Sc4AuGa3 (P4/mmm, tetragonal), (110) facet, thickness t = 9.4 Å
functional: DFT-PBEsol
surface energy: 1.3 J/m²

Pd5Al2 (C2/c, monoclinic), point defect Pt_{Pd} (12-fold site), sublattice concentration 1/20
functional: MACE-MPA-0 (machine-learned potential)
substitution energy: -0.1 eV